[DFT-HSE06] MgPb3SnTe5 [R3m] (remark: doubtful: it includes the strain energy of another functional's geometry): formation energy = -0.5 eV per atom
[rVV10] SSn [P63mc] (remark: without LO-TO splitting): highest zone-center phonon frequency = 275 cm⁻¹
[PBEsol+DMFT] RuO2 [P42/mnm]: largest lasting moment of a d shell in the paramagnet = 0.670 μB, largest instantaneous moment of a d shell = 1.669 μB, mass enhancement of the quasiparticles = 1.701
[PET-MAD-S 1.6 (machine-learned potential)] ordered HgS0.25Te0.75 [Pmm2]: lowest optical phonon at the zone centre (negative if imaginary) = 15.97 cm⁻¹
[PBEsol+DMFT] Co4AlIn2Ge [Pmmm]: largest lasting moment of a d shell in the paramagnet = 0.401 μB, largest instantaneous moment of a d shell = 1.397 μB, mass enhancement of the quasiparticles = 1.738
[MACE-MPA-0+D3(BJ) (machine-learned potential)] Ba2KOSb [P4/mmm]: lowest optical phonon at the zone centre (negative if imaginary) = 25.90 cm⁻¹
[DFT-PBEsol] N6Pb3W2 [I4/mmm], constrained to the Ca3W2N6 lattice (remark: without LO-TO splitting): highest zone-center phonon frequency = 891 cm⁻¹
[DFT-HSE06] Pd2Ti [I4/mmm], under uniaxial strain of +2% in the [100] direction: volume = 15 Å³ per atom